At the r2SCAN+rVV10 level, the (120) surface of ZnMoO4 in P2/c shows a surface energy of 0.9 J/m2.
According to r2SCAN+rVV10, the (10-10) surface of MoP in P-6m2 has a surface energy of 2.6 J/m2.
According to r2SCAN, the (30$\bar{3}$1) surface plane of Ga$_3$LaPd$_2$ in P6/mmm, hexagonal has a surface energy of 1.2 J/m2.
At the r2SCAN level, the (10$\bar{1}$1) surface plane of AuLaMgP$_2$ in P3m1, trigonal (remark: may be polar) shows a surface energy of 0.6 J/m2.
At the r2SCAN level, the (0001) surface of La2AgIn3 in P3m1 shows a surface energy of 1.0 J/m2.
At the PBEsol level, the (110) surface plane of A15 Mo$_3$Si in Pm$\bar{3}$n, cubic shows a surface energy of 3.0 J/m2.
According to r2SCAN, SmNi2Sn2 (11-2) in No. 11 (NM calculation) has a surface energy of 1.2 J/m2.
According to r2SCAN, the (10$\bar{1}$2) surface plane of CaO$_6$PdTe in P$\bar{3}$1c, trigonal has a surface energy of 1.2 J/m2.
According to r2SCAN+rVV10, the (110) surface plane of In$_2$Li$_2$S$_6$Si in Cc, monoclinic has a surface energy of 0.5 J/m2.
According to r2SCAN, the (110) surface plane of CsMoN$_2$ in Pbcm, orthorhombic (remark: perhaps lowered by a distortion) has a surface energy of 0.6 J/m2.
At the r2SCAN+rVV10 level, the (011) surface plane of CdCl$_8$Ga$_2$ in Pc, monoclinic shows a surface energy of 0.2 J/m2.
At the r2SCAN level, the (112) surface plane of AsBGe$_2$ in I$\bar{4}$2d, tetragonal shows a surface energy of 1.1 J/m2.
At the r2SCAN+rVV10 level, the (111) surface plane of B$_4$Pa in P4/mbm, tetragonal shows a surface energy of 2.7 J/m2.
According to r2SCAN, the (010) surface plane of CdMg$_2$Te$_3$ in Cmc2$_1$, orthorhombic has a surface energy of 0.3 J/m2.
At the r2SCAN level, the (10-10) surface of Zr2InN in P63/mmc shows a surface energy of 1.5 J/m2.
According to r2SCAN+U+rVV10, the (10-12) surface of CoAs2O6 in P-31m has a surface energy of 1.1 J/m2.
At the r2SCAN level, the (132) surface of Hg4BeSe5 in I-4 shows a surface energy of 0.2 J/m2.
At the r2SCAN level, the (11-26) surface of Mg2PdCu3 in R-3m shows a surface energy of 1.5 J/m2.
At the r2SCAN+rVV10 level, the (100) surface plane of LaPS in Pnma, orthorhombic shows a surface energy of 0.8 J/m2.
At the r2SCAN level, the (110) surface plane of D022-Ga$_3$Ti shows a surface energy of 1.4 J/m2.
According to r2SCAN, the (01-1) surface of Fe3Ga4Si in P-1 (remark: perhaps lowered by a distortion) has a surface energy of 1.1 J/m2.
According to r2SCAN, the (10$\bar{1}$1) surface plane of CaO$_6$TeTi in P312, trigonal (remark: may be polar) has a surface energy of 1.0 J/m2.
At the r2SCAN level, the (-132) surface of Mg8Hg3BeSe12 in P1 shows a surface energy of 0.4 J/m2.
At the r2SCAN level, the (110) surface of Sc2Zr3Ge4 in P41212 shows a surface energy of 1.4 J/m2.